gas-phase bond fission of ReO(OH) yielding Re(OH) + O; CCSD(T)//ωB97X-D3(BJ) (remark: not checked against measurements; some of this molecule's thresholds have a large triples correction); bond dissociation energy at 0 K: 6.68 eV
gas-phase dissociation GaMe(NMe2) → Ga(NMe2) + CH3; PBE0-D3(BJ)//ωB97X-D3(BJ) (remark: not checked against measurements); bond dissociation energy at 0 K: 1.14 eV
F atom loss from gas-phase CF3CH=CHF to form CHFCHCF2, parent molecule: (E)-1,3,3,3-tetrafluoropropene; CCSD(T)//ωB97X-D3(BJ) (remark: not checked against measurements); bond dissociation energy at 0 K: 5.04 eV
bond scission in a free H3PO4 molecule to form PO(OH)2 and OH, parent molecule: phosphoric acid; r²SCAN-D4//ωB97X-D3(BJ) (remark: not checked against measurements); bond dissociation energy at 0 K: 4.88 eV
the gas-phase dissociation Zr(NEtMe) → Zr + NEtMe; ωB97M-V//ωB97X-D3(BJ) (remark: not checked against measurements; a ground state's spin is unsure; an atom's spin-orbit lowering may be too small); bond dissociation energy at 0 K: 3.38 eV
bond scission in a free Ru(CO)4(OH2) molecule to form Ru(CO)4 and H2O; ωB97M-V//ωB97X-D3(BJ) (remark: not checked against measurements); bond dissociation energy at 0 K: 0.32 eV
gas-phase dissociation WO(NMe2)2 → WO(NMe2) + NMe2; B2GP-PLYP-D3(BJ)//ωB97X-D3(BJ) (remark: not checked against measurements); bond dissociation energy at 0 K: 4.45 eV
gas-phase bond fission of CH3 yielding CH2 + H; PBE0-D3(BJ)//ωB97X-D3(BJ) (remark: not checked against measurements); bond dissociation energy at 0 K: 4.63 eV
Rh–N2 bond cleavage in gas-phase Rh(N2); r²SCAN-D4//ωB97X-D3(BJ) (remark: not checked against measurements; a ground state's spin is unsure; an atom's spin-orbit lowering may be too small); bond dissociation energy at 0 K: 1.03 eV
gas-phase dissociation dmp → (CH3)2NCH2CH2 + CH2, parent molecule: 3-dimethylaminopropyl radical; CCSD(T)//ωB97X-D3(BJ) (remark: not checked against measurements); bond dissociation energy at 0 K: 4.17 eV
gas-phase bond fission of CClI yielding CI + Cl; CCSD(T)//ωB97X-D3(BJ) (remark: not checked against measurements); bond dissociation energy at 0 K: 3.33 eV
gas-phase bond fission of SnHCl2 yielding SnCl2 + H; CCSD(T)//ωB97X-D3(BJ) (remark: not checked against measurements); bond dissociation energy at 0 K: 1.00 eV